Task: estimate the HSE06+D3(BJ) result for AuCl3 (P21/c).
Answer: calculated energy gap 2.4 eV